Calculated properties

At the scalar-relativistic Hartree-Fock level, an isolated system of one neutral oxygen atom and one neutral cadmium atom (CM-frame energies, classical scattering off the repulsive wall of the lowest electronic state found) (remark: not checked against measurements) shows a σMT(E = 100 eV) of 2.91 Å², a σMT(E = 300 eV) of 1.70 Å², a σMT(E = 1000 eV) of 0.857 Å² and a σMT(E = 3000 eV) of 0.392 Å².

According to r2SCAN+rVV10, AlCl3 adsorbed on hydroxylated MgO(111), with 13.1 bridging OH per nm² (adsorbed without dissociation, 1.09/nm²) has a deformation energy of the surface of 1.57 eV, a distortion energy of the adsorbate, E_dist,ads of 2.82 eV, an adsorbate-surface interaction energy E_int at the adsorbed geometry of -7.33 eV, a nonlocal dispersion contribution to the adsorption energy of -0.40 eV, a ΔZPE of adsorption of 0.03 eV and a highest adsorbate harmonic frequency of 464 cm^-1.